At the r²SCAN level, the (211) surface of Sc12Co6Al (Im-3) shows a WF of 3.19 eV.
According to r²SCAN, MoCoB₂(210) surface (Pnma) has a WF of 4.67 eV.
According to r2SCAN+rVV10, the (001) surface of MgTi2O4 (Cmcm) has a WF of 2.91 eV.
At the r²SCAN level, TiV₂Cr(101) surface (Immm) shows a WF of 3.96 eV.
At the r2SCAN+rVV10 level, the (010) surface of V6O11 (P-1) shows a WF of 4.77 eV.
At the r2SCAN+rVV10 level, selenospinel CuRh₂Se₄(111) surface shows a WF of 4.96 eV.
At the r²SCAN level, FeIr₂(001) surface (Immm) shows a WF of 4.28 eV.
According to r²SCAN, V₃Re(111) surface (Fm3̄m) has a WF of 3.83 eV.
At the r²SCAN level, the (11-22) surface of AlB2-type MnB2 (P6/mmm) shows a WF of 4.82 eV. Experimentally, MnB2 (P6/mmm) has a work function of 4.14 eV (probably effective work function, thermionic emission).
At the r²SCAN level, the (001) surface of CaCoSi2 (P21/m) (no spin) shows a WF of 3.27 eV.
At the r²SCAN level, the (21-30) surface of Sc2RuZn3 (P63/mmc) shows a WF of 3.77 eV.
At the r²SCAN level, Co₃GaGe₂(303̄1) surface (P6/mmm) shows a WF of 4.54 eV.
According to r²SCAN, the (110) surface of Heusler Pd2ZrAl (Fm-3m) has a WF of 3.89 eV.
At the GGA-PBEsol level, Ru₃Si₇(111) surface (Im3̄m) shows a WF of 4.81 eV.
According to r²SCAN, the (100) surface of LiMg2Ag2 (Cmcm) has a WF of 3.89 eV.
At the r²SCAN level, YPd₅As(113) surface (P4/mmm) shows a WF of 4.48 eV.